SrCa2S3 (space group P-3m1, #164) / DFT-r2SCAN / density: 2.975 g/cm3 / ⟨dNN⟩: 2.889 Å / unit-cell edge length a: 4.109 Å / c-axis lattice parameter: 10.07 Å / mean bond length between the S site and its 6 nearest neighbours: 2.907 Å
V4Mo2N3 (space group C2) / DFT-PBEsol / density: 7.477 g/cm3 / ⟨dNN⟩: 1.985 Å / unit-cell edge length a: 4.948 Å / b: 8.555 Å / c-axis lattice parameter: 4.594 Å / β angle of the conventional unit cell: 91.22 °
Al5Ga (space group Cmmm, #65) / DFT-r2SCAN / density: 3.525 g/cm3 / ⟨dNN⟩: 2.802 Å / unit-cell edge length a: 4.064 Å / b: 12.06 Å / c-axis lattice parameter: 3.933 Å / mean bond length between the Ga site and its 12 nearest neighbours: 2.840 Å
SrLa2Au (space group P4mm, #99) / DFT-PBEsol / density: 7.237 g/cm3 / ⟨dNN⟩: 3.287 Å / unit-cell edge length a: 3.763 Å / c-axis lattice parameter: 9.113 Å / mean bond length between the Au site and its 8 nearest neighbours: 3.219 Å